{"formula": "[FeF2(H2O)4] species in an aqueous medium", "case": "octahedral, quintet", "xc": "B3LYP-D4/C-PCM with 12 explicit outer waters", "mean distance from iron to the coordinated fluorine atoms [angstrom]": 2.037, "mean Fe–O(water) bond distance [angstrom]": 2.208, "total number of HBs donated to the outer solvating waters": 8, "number of H-bonds accepted from outer-shell waters": 6}
{"formula": "[FeF2(H2O)4]+ in water", "case": "octahedral, sextet", "xc": "B3LYP-D4/C-PCM with 12 explicit outer waters", "mean distance from iron to the coordinated fluorine atoms [angstrom]": 1.892, "mean Fe–O(water) bond distance [angstrom]": 2.093, "total number of HBs donated to the outer solvating waters": 8, "number of H-bonds accepted from outer-shell waters": 3}
{"formula": "[FeF3(H2O)3]⁻(aq)", "case": "octahedral, quintet", "xc": "B3LYP-D4/C-PCM with 12 explicit outer waters", "mean distance from iron to the coordinated fluorine atoms [angstrom]": 2.066, "mean Fe–O(water) bond distance [angstrom]": 2.238, "total number of HBs donated to the outer solvating waters": 6, "number of H-bonds accepted from outer-shell waters": 8}